Simulation summary

Compound; Symmetry; Case; lab value; Theory; Remark; Result
BaYAgSTe2; Cmcm; -; -; PET-OMAD-S (machine-learned potential); -; elastic-constant Debye temperature T_D 226.8 K
InAl3P2As2; Amm2; [100] axis strained uniaxially by +2.4%; -; r2SCAN meta-GGA; without LO-TO splitting; highest optical phonon frequency at Γ 399 cm^-1
B2NP; P-4m2; (110)-plane biaxial strain: +1.5%; -; GW (G₀W₀@r²SCAN); -; computed E_g 2.2 eV
Si2CGe; I-42d; (001)-plane biaxial strain: -0.75%; -; r2SCAN meta-GGA; -; "lattice parameter along the a axis 4.934 Å; length of lattice vector c 9.697 Å; density 3.962 g/cm3; average nearest-neighbor distance 2.043 Å; minimum distance from Ge to its nearest neighbors 2.343 Å; maximum distance from Ge to its first-shell neighbors 2.343 Å"
Ta2VCu; P42/mmc; -; -; r2SCAN meta-GGA; -; "average DOS within approximately ±0.4 eV of the Fermi level 0.960 states/eV per atom; electron spin polarization in an energy window around E_F 16.48 %; max. Γ phonon freq. (computed cell) 268.9 cm^-1; max. atomic spin moment m_s 0.960 Bohr magnetons"
MoNi2; P6/mmm; -; -; rMS-RPBEl; -; formation energy from the elements -0.1 eV atom⁻¹
Hf4GeC2S; P-6m2; -; -; r2SCAN meta-GGA; -; "lattice parameter along the a axis 3.337 Å; length of lattice vector c 12.74 Å; density 11.39 g/cm3; average nearest-neighbor distance 2.399 Å"
Fr2NaGaClF5; I4mm; -; -; N12; doubtful: it includes the strain energy of another functional's geometry; mixing enthalpy with respect to Fm-3m Fr2NaGaF6 and Fm-3m Fr2NaGaCl6 41.63 meV atom⁻¹
Sc2TiGeO7; Cm; -; -; PET-OMAD-S (machine-learned potential); -; bulk modulus B 140 GPa
Hf2ZrN; Immm; -; -; MN15-L; -; "average DOS within approximately ±0.2 eV of the Fermi level 0.635 states/eV per atom; avg. Fermi velocity v_F 3.218 10⁵ m/s"
ZrNbP; I4/mmm; -; -; PET-OMat-S (machine-learned potential); -; bulk modulus B 162 GPa
ordered ZnSe0.5S0.5; P-4m2; -; -; PET-MAD-S 1.6 (machine-learned potential); -; mixing enthalpy with respect to F-43m ZnS and F-43m ZnSe 10.92 meV atom⁻¹
Y2ScInN4; Cmmm; [010] axis strained uniaxially by -1%; -; optB88-vdW; -; volume per atom 14 Å³ per atom
B3 aluminum arsenide; -; shear strain of +4.5% between the [001] and [110] directions; unstrained AlAs (zincblende, F-43m): smallest direct gap 3.14 eV (300 K, transmission); HSE06 hybrid DFT; -; computed minimum direct energy gap 2.618 eV
HfRh2Ni; P4/mmm; -; -; DFT (PBEsol); -; formation energy from the elements -0.7 eV atom⁻¹
Mo2IrSi3; P4/mmm; -; -; HSE06 hybrid DFT; -; formation energy from the elements -0.2 eV atom⁻¹
stannite CZGSe; -; (001)-plane biaxial strain: +1%; -; r2SCAN meta-GGA; -; lowest zone-center optical phonon frequency (negative if imaginary) 62.95 cm^-1
Mg2GeSiN4; I-4; -; -; r²SCAN+D3(BJ)-ATM; -; formation energy from the elements -1.1 eV atom⁻¹
VMo; Imma; in the NbMo lattice; -; DFT (PBEsol); -; ρ(300 K) 14 μΩ·cm
Ti2As2TeSe; Imm2; -; -; r2SCAN meta-GGA; -; computed E_g 0.0 eV
Na4BaBi2; R-3m; -; -; vdW-DF-cx; -; lowest zone-center optical phonon frequency (negative if imaginary) 45.83 cm^-1
SrSn2Sb2; C2/m; -; -; DFT (PBEsol); -; volume per atom 32 Å³ per atom
Rb2Ag2SeTe; P-6m2; -3% biaxial strain parallel to (10-10), zero out-of-plane strain; -; DFT-LDA; -; "E(ε) − E(0) 13.37 meV atom⁻¹; half-trace of the in-plane stress tensor (compression negative) -2.632 GPa"
Nb2CrMn; Fm-3m; -; -; SCAN+rVV10; -; formation energy from the elements 0.0 eV atom⁻¹